Calculated properties

According to r²SCAN, rhombohedral In1 Mg2 O6 V1 (#146) has a square of the largest thickness-shear coupling factor k of 25.9 %, a largest effective e31 of a substrate-clamped film of 1.95 C/m2 and a maximum energy harvesting figure of merit of 19.6 GPa.
According to GGA-PBEsol, hexagonal B1 Fe4 Lu1 (#191) has an electrical resistivity along the a axis at 300 K of 35 micro-ohm cm and a resistivity ρc at T = 300 K of 28 micro-ohm cm.